amorphous InZnO_x (In/Zn = 1/1), Zn atom (bonded to 4 O; 3.57 Å from the defect) at an O vacancy with one H 3.6 Å away (charge -1; as H on metal; the missing O was bonded to 1 In and 3 Zn; the metals nearest to the vacant site are In at 2.0 Å, Zn at 2.1 Å, In at 2.4 Å, In at 2.6 Å and Zn at 3.1 Å) by LAK on r2SCAN geometries (remark: such values missed their lab check; a learned potential made the glass; it may ionize in a larger cell; metals trap two of the electrons, and in HSE06 such forms are almost never as stable as charge +1) -> ⁶⁷Zn quadrupole coupling constant (C_Q) -18.6 MHz
amorphous GaZnO_x (Ga/Zn = 1/2), Zn atom (bonded to 4 O; 2.46 Å from the defect) at interstitial H (charge +1; as a hydroxyl; nearest metals Zn at 2.5 Å, Zn at 2.5 Å, Zn at 2.5 Å, Zn at 2.8 Å and Zn at 2.8 Å) by HSE06 on r2SCAN geometries (remark: such values missed their lab check; a learned potential made the glass; the sign means little, as η is near 1) -> ⁶⁷Zn quadrupole coupling constant (C_Q) -19.5 MHz
non-crystalline InGaZnO4, Zn atom (bonded to 5 O; 3.89 Å from the defect) at interstitial H (charge +1; as a hydroxyl; nearest metals Ga at 2.6 Å, In at 2.7 Å, In at 2.7 Å, Ga at 3.0 Å and Zn at 3.4 Å) by HSE06 on r2SCAN geometries (remark: such values missed their lab check; a learned potential made the glass; includes a lasting rearrangement of the glass) -> ⁶⁷Zn quadrupole coupling constant (C_Q) 20.8 MHz
amorphous InZnO_x (In/Zn = 1/2), Zn atom (bonded to 5 O; to 4 O without the defect; 3.74 Å from the defect) at interstitial H (charge -1; as H on metal; nearest metals Zn at 1.8 Å, In at 2.0 Å, In at 2.1 Å, Zn at 2.9 Å and Zn at 2.9 Å) by LAK on r2SCAN geometries (remark: such values missed their lab check; a learned potential made the glass; usually not the lowest form at this charge; includes a lasting rearrangement of the glass) -> ⁶⁷Zn quadrupole coupling constant (C_Q) -13.9 MHz
amorphous InZnO_x (In/Zn = 1/5), Zn atom (bonded to 4 O; to 5 O without the defect; 4.00 Å from the defect) at an O vacancy holding two H (charge 0; as two H on metals; the missing O was bonded to 4 Zn; nearest metals Zn at 1.7 Å, Zn at 2.0 Å, Zn at 2.1 Å, Zn at 2.6 Å and In at 3.1 Å) by r2SCAN meta-GGA (remark: such values missed their lab check; a learned potential made the glass) -> ⁶⁷Zn quadrupole coupling constant (C_Q) -10.0 MHz, quadrupolar asymmetry parameter ηQ 0.66
amorphous InZnO_x (In/Zn = 1/3), Zn atom (bonded to 4 O; 2.50 Å from the defect) at an O vacancy with one H 3.5 Å away (charge -1; as H on metal; the missing O was bonded to 1 In and 3 Zn; the metals nearest to the vacant site are Zn at 1.5 Å, Zn at 2.0 Å, Zn at 2.1 Å, In at 2.1 Å and In at 3.5 Å) by LAK on r2SCAN geometries (remark: such values missed their lab check; a learned potential made the glass; it may ionize in a larger cell; metals trap two of the electrons, and in HSE06 such forms are almost never as stable as charge +1; the sign means little, as η is near 1) -> ⁶⁷Zn quadrupole coupling constant (C_Q) 20.2 MHz
amorphous GaZnO_x (Ga/Zn = 1/1), Zn atom (bonded to 4 O; 3.22 Å from the defect) at an O vacancy with one H 3.9 Å away (charge -1; as H on metal; the missing O was bonded to 3 Ga; the metals nearest to the vacant site are Ga at 1.3 Å, Ga at 1.5 Å, Zn at 1.8 Å, Zn at 3.2 Å and Zn at 3.3 Å) by HSE06 on r2SCAN geometries (remark: such values missed their lab check; a learned potential made the glass; metals trap two of the electrons) -> ⁶⁷Zn quadrupole coupling constant (C_Q) -13.5 MHz
amorphous GaZnO_x (Ga/Zn = 1/5), Zn atom (bonded to 4 O; 3.56 Å from the defect) at interstitial H (charge -1; as H on metal; nearest metals Zn at 1.7 Å, Zn at 1.8 Å, Zn at 2.8 Å, Zn at 3.3 Å and Zn at 3.4 Å) by r2SCAN meta-GGA (remark: such values missed their lab check; a learned potential made the glass; usually not the lowest form at this charge) -> ⁶⁷Zn quadrupole coupling constant (C_Q) 25.9 MHz, quadrupolar asymmetry parameter ηQ 0.35
amorphous In-Ga-Zn oxide (In:Ga:Zn = 5:1:6), Zn atom (bonded to 5 O; 3.66 Å from the defect) at an O vacancy holding one H (charge +1; as H on metal; the missing O was bonded to 2 In and 2 Zn; nearest metals In at 1.8 Å, In at 2.1 Å, Zn at 2.4 Å, Zn at 2.7 Å and Zn at 2.9 Å) by LAK on r2SCAN geometries (remark: such values missed their lab check; a learned potential made the glass; includes a lasting rearrangement of the glass) -> ⁶⁷Zn quadrupole coupling constant (C_Q) -12.6 MHz
a-InGaZnO (In:Ga:Zn = 2:1:3), Zn atom (bonded to 4 O; 2.43 Å from the defect) at interstitial H (charge +1; as a hydroxyl; nearest metals Zn at 2.4 Å, In at 2.5 Å, Zn at 2.7 Å, In at 2.7 Å and Ga at 3.0 Å) by LAK on r2SCAN geometries (remark: such values missed their lab check; a learned potential made the glass; includes a lasting rearrangement of the glass) -> ⁶⁷Zn quadrupole coupling constant (C_Q) 23.6 MHz
a-InGaZnO (In:Ga:Zn = 2:1:2), Zn atom (bonded to 4 O; 3.55 Å from the defect) at an O vacancy holding two H (charge +2; as one H on metal and a hydroxyl; the missing O was bonded to 3 In and 1 Zn; nearest metals Zn at 1.9 Å, In at 2.1 Å, In at 2.2 Å, Ga at 3.7 Å and In at 3.8 Å) by HSE06 on r2SCAN geometries (remark: such values missed their lab check; a learned potential made the glass; the sign means little, as η is near 1) -> ⁶⁷Zn quadrupole coupling constant (C_Q) -19.6 MHz
amorphous In-Ga-Zn oxide (In:Ga:Zn = 1:3:2), Zn atom (bonded to 4 O; 3.30 Å from the defect) at an O vacancy (charge +2; the missing O was bonded to 1 In and 2 Ga; nearest metals In at 2.2 Å, Ga at 2.4 Å, Ga at 2.8 Å, Ga at 2.9 Å and Zn at 3.0 Å) by LAK on r2SCAN geometries (remark: such values missed their lab check; a learned potential made the glass) -> ⁶⁷Zn quadrupole coupling constant (C_Q) 27.2 MHz